First-principles data

Zn$_{2}$Y$_{2}$Ca (space group Cmcm); r2SCAN; (ρλ)_max (worst transport axis): 43.5 ×10⁻¹⁶ Ω m²
InTmTl$_{2}$Br$_{6}$ (space group R3); r2SCAN+rVV10; basal-plane hole effective mass: 1.1 m_0; m$_{h}$* (∥ c): 6.1 m_0
LiVO2F2 (space group P21/c); r2SCAN; m*$_{DOS}$ (electrons): 5.5 m_0; effective density of states in the conduction band at room temperature: 3.2e+20 cm⁻³; gap to the next-higher conduction band: 0.00 eV; valence-band hole effective mass: 3.8 m_0; density of states effective mass of holes: 7.7 m_0; hole effective density of states (Nv) at room temperature: 5.4e+20 cm⁻³
magnesium chromate (MgCrO$_{4}$) (space group Cmcm); r2SCAN; magnitude of e²qQ/h at the Cr site: 4.61 MHz; Cr NQR frequency ν$_{NQR}$ (highest line): 2.66 MHz